| formula | system | method | remark | result |
|---|---|---|---|---|
| amorphous HfO2 with 6.7 OH per nm² | reaction Ru(PhEt)(Et-chd) → Ru(PhEt)* + Et-chd (Ru(PhEt)(Et-chd) = (1-ethyl-1,4-cyclohexadiene)(ethylbenzene)ruthenium), 1.19 nm² cell | HSE06-D3(BJ)//r2SCAN+rVV10 | r2SCAN+rVV10 missed its lab check on barriers; a higher saddle may lie on the way; a lower path may exist; a structure isn't fully relaxed; crowded by its periodic images; one patch of a glass that a learned potential made; the saddle may be that of another motion | surface reaction barrier starting from the adsorbed state 2.53 eV |
| clean Si(001)-2×1, calculated in a cell of four dimers | reaction Ge2H6(g) → GeH3* + GeH3* (dissociative adsorption; the two halves go to facing atoms of two dimer rows) at whichever two nearby dimer atoms give the lowest path (bare Si and bare Si), surface cell area 1.18 nm² | r2SCAN+rVV10 | this method missed its lab check on barriers; a spin crossing wasn't calculated; a state with two lone dangling bonds may have a lower, spin-polarized form | barrier height referenced to the adsorbed state 0.61 eV; energy of the transition state above the separated reactants -0.10 eV; energetic span δE, max(Ej − Ei) with state j after state i 0.61 eV |
| a-Nb2O5 | reaction Nb-O + H2O → Nb-OH + H-O of one molecule with one Nb-O bond, single typical site: bond length 2.05 Å, Nb under attack with 7 O neighbors, departing O with 2 Nb neighbors and a bond angle of 110° | r2SCAN+rVV10 | barely checked against measurements; a learned potential made the glass; other bonds change too; probably about 0.2 eV too low, to judge by coupled cluster on molecules; the search is unsure in glasses with a metal; includes the molecule's move from another atom, where it may react more easily; the attacked bond doesn't fully break | E_act with respect to the molecule's most favorable state next to the bond 1.54 eV |
| otherwise H-covered 4H-SiC(000-1) with bilayer steps | reaction SiCl4(g) → SiCl3* + Cl* (dissociative adsorption; SiCl3 goes to the C atom and Cl to the Si atom) at an atom of a step's edge and the lower terrace's nearest (bare Si and bare C), 2.62 nm² cell | r2SCAN+rVV10 | this method missed its lab check on barriers | barrier height referenced to the adsorbed state 0.48 eV; energy of the transition state above the separated reactants 0.08 eV; reverse activation energy 1.21 eV; energetic span δE, max(Ej − Ei) with state j after state i 0.48 eV |
| α-quartz SiO2(0001) with 9.7 geminal silanols per nm² | etch step (*O)SiF3 + HCl(g) → *OH + SiClF3(g) (HCl breaking the last Si-O back bond; once the site has reacted with 1 HF), 1.44 nm² cell | ωB97M-V//r2SCAN+rVV10 with a CCSD(T) cluster correction | r2SCAN+rVV10 missed its lab check on barriers | E(TS) − E(adsorbed state) 1.70 eV; ΔETS (relative to the separated reactants) 1.50 eV; ETS − E_products(ads) 1.54 eV; overall activation energy with desorption included, taken as the largest climb from any state to a later one 1.70 eV |
| a-Zn2SiO4 | reaction Si-O + H2O → Si-OH + H-O of one molecule with one Si-O bond, for cleavage of one typical Si–O bond of length 1.65 Å, Si center bound to 4 O, departing O bound to 1 Si and 2 Zn, angles at O of 117° and 134° to the bond | rev-vdW-DF2 on r2SCAN+rVV10 geometries | barely checked against measurements; a learned potential made the glass; other bonds change too; probably about 0.2 eV too low, to judge by coupled cluster on molecules; the search is unsure in glasses with a metal; the highest of 2 saddles; includes the molecule's move from another atom, where it may react more easily | E_act with respect to the molecule's most favorable state next to the bond 1.90 eV |
| hydroxylated m-ZrO2(-111) slab carrying 4.5 bridging OH per nm² | reaction O-H* + Hf(NO3)4 → O-Hf(NO3)3* + HNO3, 1.33 nm² surface unit cell | r2SCAN+rVV10 | this method missed its lab check on barriers; a higher saddle may lie on the way; a lower path may exist; includes a rearrangement of the surface; the adsorbed molecule has a nearly broken bond; the saddle may be that of another motion | surface reaction barrier starting from the adsorbed state 1.68 eV |
| H-terminated GaN(0001) apart from the reaction site | reaction Al(CH3)3(g) + NH2* → NH(Al(CH3)2)* + CH4(g) (exchange with a surface group; the two bonds swap partners) at a surface Ga atom, H adatoms at 0.75 per surface atom, one of them on an adjacent Ga, 1.05 nm² cell | HSE06-D3(BJ)//r2SCAN+rVV10 | not checked against measurements; other bonds change too; the surface rearranged as it relaxed | ΔE‡ (from the start of the path) 1.88 eV; energy of the transition state above the separated reactants -0.64 eV; barrier for the back reaction of the adsorbed products 1.48 eV |
| (0001) surface of β-Si3N4 with 6.0 NH2 nm⁻² and 6.0 NH nm⁻² | etch step (*N)2(*NH)SiF + CH2F2(g) → (*N)2SiF2 + *NH(CH2F) (CH2F2 breaking the Si-N back bond (to *NH)), surface unit cell of 1.50 nm² | RPBE//r2SCAN+rVV10 | r2SCAN+rVV10 missed its lab check on barriers | E(TS) − E(adsorbed state) 4.67 eV; ΔETS (relative to the separated reactants) 4.70 eV; highest overall barrier between any state and a later state on the energy profile 4.70 eV |
| H-terminated Ge(110) | reaction Si2H6(g) + H* → SiH3* + SiH4(g) (exchange with a surface group; the molecule's Si atom gives one of its own H atoms to the leaving group, and takes the surface's) at a surface Ge atom, surface cell area 1.36 nm² | RPBE//r2SCAN+rVV10 | not checked against measurements | barrier height referenced to the adsorbed state 1.71 eV; energy of the transition state above the separated reactants 1.86 eV; barrier for the back reaction of the adsorbed products 1.83 eV; overall reaction barrier, maximum energy rise from any state to a subsequent state, including product desorption 1.86 eV |
| amorphous Si2N2O with 1.7 NH2, 3.4 OH and 3.4 NH per nm² | reaction O-H* + Hf(NMe2)4 → O-Hf(NMe2)3* + HNMe2 (with further changes of bonds; Hf(NMe2)4 = tetrakis(dimethylamido)hafnium), 1.18 nm² cell | HSE06-D3(BJ)//r2SCAN+rVV10 | r2SCAN+rVV10 missed its lab check on barriers; crowded by its periodic images; its edge-sharing tetrahedra may be unusually reactive; one patch of a glass that a learned potential made; the adsorbed molecule has a nearly broken bond; the slab has a lower form | surface reaction barrier starting from the adsorbed state 0.05 eV |
| AlN(10-10), with one NH2 on each top Al and one H on each top N | reaction N-AlMe2* + NH3 → N-AlMe(NH2)* + CH4 (co-reactant's ligand exchange; following N-H* + AlMe3 → N-AlMe2* + CH4; the grafted Al is bonded to one N and one NH2 of the surface), 0.93 nm² cell | rev-vdW-DF2//r2SCAN+rVV10 | r2SCAN+rVV10 missed its lab check on barriers; a higher saddle may lie on the way | barrier height referenced to the adsorbed state 1.54 eV; energy of the transition state above the separated reactants 1.20 eV; barrier for the back reaction of the adsorbed products 1.91 eV |
| amorphous Al2O3 with 7.2 OH per nm², carrying the product of O-H* + MoOCl4 → O-MoOCl3* + HCl | reaction MoOCl3* + H2 → MoHOCl2* + HCl, 1.11 nm² cell | r2SCAN+rVV10 | not checked against measurements; one patch of a glass that a learned potential made; the slab has a lower form | surface reaction barrier starting from the adsorbed state 1.04 eV; saddle-point energy relative to the isolated reactants 0.91 eV; adsorbed-product state energy with respect to the isolated reactants 0.63 eV; ΔE_rxn (separated reactants → separated products) 1.03 eV; energy of desorption of the volatile product 0.39 eV |
| Cu(111) with 1.1×10¹⁴ cm⁻² H adsorbed on the terrace | etch step *Cu + *H → CuH(g) (the Cu is an adatom, and takes H from the terrace), surface unit cell of 0.88 nm² | r2SCAN+rVV10 | not checked against measurements; a higher saddle may lie on the way | activation barrier 0.23 eV; overall activation energy with desorption included, taken as the largest climb from any state to a later one 2.85 eV |
| otherwise clean silicon (001)-(2×1) surface | reaction F* + H* → HF(g) (recombinative desorption) at the two atoms of one dimer (Ge-F and Ge-H), surface cell area 2.36 nm² | RPBE//r2SCAN+rVV10 | r2SCAN+rVV10 missed its lab check on barriers | activation barrier 1.57 eV; barrier for the back reaction of the adsorbed products 0.53 eV |
| bare Ru(0001) | reaction SiMe2(C2H4CF3)(NMe2) → C7H15F3NSi* + H* (by C-H scission; SiMe2(C2H4CF3)(NMe2) = (dimethylamino)dimethyl(3,3,3-trifluoropropyl)silane), 1.01 nm² cell | RPBE//r2SCAN+rVV10 | r2SCAN+rVV10 missed its lab check on barriers; crowded by its periodic images | surface reaction barrier starting from the adsorbed state 0.60 eV; saddle-point energy relative to the isolated reactants 1.52 eV |